First-principles data

Q: What does HSE06 give for Ag2PdPt3S8 (space group P2/m) (wavelength: 589)?
A: The refractive index at 589 nm on HSE06's bands is 3.84 and the birefringence at 589 nm on HSE06's bands is 0.384.

Task: estimate the HSE06 result for scheelite GdVO₄ (wavelength: 589).
Answer: refractive index at 589 nm on HSE06's bands 2.19 and birefringence at 589 nm on HSE06's bands 0.108